Calculated properties

HSE06 gives ordered GeS$_{0.25}$Se$_{0.25}$Te$_{0.5}$ (R3m) (-1.5% biaxial strain in the (0001) plane, other dimensions held) a calculated smallest direct gap of 0.955 eV.
HISS predicts that Pb1 Sn4 Te5 (R$\bar{3}$m) has a calculated smallest direct gap of 0.467 eV.
r²SCAN predicts that In2 O7 Ti2 (C2/m) (-3% biaxial strain in the (001) plane) has a calculated smallest direct gap of 3.684 eV.
LDA predicts that Br1 Cs1 (P6$_3$/mmc) has a calculated smallest direct gap of 4.235 eV. In the lab, Br1 Cs1 (Pm-3m) shows a band gap of 7.5 eV (mean value).
HSE06 gives ordered AgGaS$_{1.5}$Te$_{0.5}$ (C2) (-1.5% biaxial strain in the (001) plane) a calculated smallest direct gap of 1.978 eV, an energy relative to the unstrained cell of 2.488 meV/atom and a mean in-plane stress, positive in tension of -1.126 GPa.
PBEsol+D3 predicts that Br2 Cl1 H1 K4 (P2/m) has a calculated smallest direct gap of 4.014 eV.
B1WC predicts that Ga1 Pt1 V1 (F$\bar{4}$3m) has a calculated smallest direct gap of 1.226 eV.
HSE06 predicts that ordered Mg$_{0.2}$Zn$_{0.8}$Se$_{0.6}$Te$_{0.4}$ (R3m) (-2% biaxial strain in the (0001) plane) has a calculated smallest direct gap of 1.490 eV, an energy relative to the unstrained cell of 6.967 meV/atom and a mean in-plane stress, positive in tension of -2.189 GPa.
PBEsol+U gives MgSeO4 (Cmcm) a calculated smallest direct gap of 3.372 eV.
r2SCAN+D3(BJ)-ATM predicts that Ca1 Cd1 S3 Zn1 (Cm) has a calculated smallest direct gap of 2.596 eV.
r²SCAN predicts that Se4 Sn1 Zn3 (I$\bar{4}$2m) has a calculated smallest direct gap of 1.769 eV.
HSE06 gives TiSnS2Te2 (C2) (on the lattice of WSnS2Te2) a calculated smallest direct gap of 1.053 eV.
DD-RSH-CAM gives P1 S1 (C2/c) (at 3 GPa) a calculated smallest direct gap of 2.807 eV.
r²SCAN predicts that Bi1 Cs1 F6 K2 (R3) (on the lattice of CsRb2BiF6) has a calculated smallest direct gap of 5.280 eV.
HISS+SOC predicts that Cd4 Hg3 S6 Se1 (R3m) (at 1 GPa) has a calculated smallest direct gap of 0.942 eV.
HSE06 predicts that tetragonal SrMoO$_4$ (+0.75% biaxial strain in the (001) plane) has a calculated smallest direct gap of 5.249 eV.
DD-PBE0 gives Br4 Rb2 S1 (I4/mmm) a calculated smallest direct gap of 4.510 eV.
r2SCAN0 gives Al1 S1 Sb1 Si1 (P3m1) a calculated smallest direct gap of 2.380 eV.
HSE06 predicts that Li2 O1 (P4$_2$/mnm) (-0.75% uniaxial strain along [100]) has a calculated smallest direct gap of 5.196 eV.
DSH predicts that H2 K2 S1 (I4/mmm) has a calculated smallest direct gap of 6.219 eV.
mBEEF predicts that Br6 Hg1 Pd1 Tl2 (C2/m) (on the lattice of Tl2PdHgCl6) has a calculated smallest direct gap of 1.413 eV.
HSE06+D3(BJ) predicts that S1 Se7 Sn1 Zr3 (P3m1) has a calculated smallest direct gap of 1.565 eV and a hole mass (harmonic mean over directions) of 0.448 m_e.
WC gives Be1 Te4 Zn3 (Pm) a calculated smallest direct gap of 1.551 eV.
HSE06 predicts that ordered Mg$_{0.8}$Zn$_{0.2}$S (R3m) has a calculated smallest direct gap of 3.859 eV.